Calculated properties

added V atom in a-Ta4N5, relaxed from the largest voids, mean over sites; r²SCAN (remark: a learned potential made the glass); net Bader charge on V in the relaxed resting position 1.36 e; Bader volume of V at rest 9.8 Å^3; magnetic moment of V at rest (not at a saddle point) 1.20 Bohr magnetons; minimum interatomic distance to V at its resting site 1.98 Å
TiSi2 (Fddd), V on Ti's site at the stacking fault on (001), with a shift of 1/4[110], axes b < a < c; r²SCAN; QTAIM charge of V in the site adjacent to the fault plane 0.90 e; shortest interatomic distance from V at the site adjacent to the fault plane (closest site) 2.511 Å; vanadium Bader net charge away from the fault (bulk-like site) 0.90 e; nearest-neighbor distance of V far from the fault 2.508 Å; defect relaxation volume away from the fault, in the bulk-like region -4.9 Å^3
single V atom on free-standing ML 1T-SnS2 with a top-bottom S vacancy pair at the shortest possible separation, where it lands; r2SCAN+rVV10; Bader charge of V 1.31 e; local magnetic moment on the V atom from Hirshfeld partitioning 1.94 Bohr magnetons; N↑ − N↓ 1 Bohr magnetons; nearest-neighbor V–S distance 2.29 Å; nearest-neighbor V–Sn distance 2.90 Å